Calculated properties

monoclinic NbMo₃S₇Se (Pm), Se_Mo (q = 0) (next to 6 S), periodic cell with 24 atoms by rVV10 → electronic DOS in a window of about ±0.4 eV centered on the Fermi energy 0.250 states/eV per atom
ZrSi2-type hafnium disilicide, Ga_Si (next to 6 Hf and 2 Si), 2.78% Ga doping by DFT-r2SCAN → electronic DOS in a window of about ±0.4 eV centered on the Fermi energy 0.210 states/eV per atom